{"compound": "La₂Ag₄PbGa", "space_group": "R-3m, #166", "method": "r²SCAN+D3(BJ)", "density of states within about 0.2 eV of the Fermi level [states/eV per atom]": 0.255}